Crystal, Space group, Case, Method, Remark, Result
PdCuSn2, Pnnm, -, SevenNet-0 (machine-learned potential), -, volume 20 Å³/atom
Ge₂O₈SiSn, "C2/m, No. 12", -, DFT (PBEsol), -, formation energy -2.0 eV/atom
GeMgO₂, "P4/nmm, No. 129", -, rev-vdW-DF2, -, density 3.469 g/cm³; mean distance to the nearest neighbour 2.053 Å; lattice constant a 3.882 Å; lattice constant c 8.190 Å; mean distance from the Ge site to its 4 nearest neighbours 2.155 Å
Cs₂F₂Ni₂O₃, "C2/m, No. 12", -, DFT (r2SCAN), -, magnetic moment 0.0 μB/atom
As₂Cl₂GeSi, "Pmm2, No. 25", -, r²SCAN+D3(BJ), doubtful, density of states within about 0.2 eV of the Fermi level 0.351 states/eV per atom
RuScZn₂, "Fm3̄m, No. 225", -, MACE-MPA-0 (machine-learned potential), -, volume 15 Å³/atom
BaFe2S4, I4/m, -1% uniaxial strain along [001], DFT (LDA), "doubtful: the average over energy may be far from the value at the Fermi level itself, and can even change the other way", density of states within about 0.2 eV of the Fermi level 0.607 states/eV per atom
AgMo, "Pm3̄m, No. 221", -, PET-OMat-S (machine-learned potential), -, formation energy 1.0 eV/atom
InGaAlP3, P3m1, -, GFN1-xTB (tight binding), -, shear modulus (Hill average) 32.92 GPa; Young's modulus (Hill average) 85.50 GPa; elastic constant C11 118.1 GPa; elastic constant C12 47.53 GPa; elastic constant C13 42.84 GPa; elastic constant C33 134.4 GPa
La3LuO6, P3m1, -, MACE-MPA-0 (machine-learned potential), -, formation energy -3.6 eV/atom
AlGa₂InO₆, "Cm, No. 8", -, PBEsol+D3(BJ), doubtful: it includes the strain energy of another functional's geometry, formation energy -2.1 eV/atom
Al4P3As, Amm2, +2% biaxial strain in the (001) plane, DFT (LDA), -, calculated band gap 1.2 eV